Compound; Symmetry; Case; Theory; Remark; Work function [eV]
D023 MgAg₃ (100) surface; I4/mmm; film thickness 10.2 Å; HSE06 hybrid DFT; doubtful; 3.93
GdCu; Pm-3m; (110) surface, 7.3 Å film; HSEsol; -; 3.22
Mn₅Ge; -; (100) film, thickness ≈ 7 Å; DFT-LDA; doubtful; 4.60
PtNi₅Al₆ (010) surface; Cmmm; film thickness 18.5 Å; MGGAC; -; 4.90
Pd₃Zn₂Al₂ (0001) surface; R3̄m; film thickness 13.6 Å; DFT (PBEsol); -; 4.30
MgIrGe (101̄0) surface; P6̄2m; film thickness 22.8 Å; r2SCAN meta-GGA; -; 4.17
Hf₄Se; -; (100) film, thickness ~8 Å, Ti replacing the outermost Hf atoms; HSE12s; doubtful: this k-mesh is coarse for a metal; 3.29
PdAg₂ (001) surface; Pnma; film thickness 13.6 Å; HSE06 hybrid DFT; doubtful; 4.47
Ba₂LaAu (110) surface; P4mm; film thickness 8.3 Å; DFT (PBEsol); -; 2.41
PdNiCu₄; -; (110) film, thickness ≈ 9 Å; r2SCAN meta-GGA; -; 4.79
Ba₂IrPdIn₄ (010) surface; Amm2; film thickness 6.8 Å; DFT (PBEsol); -; 3.12
PdNiAuIn2; P3m1; (11-20) surface, 8.7 Å film; SCAN+rVV10; -; 4.56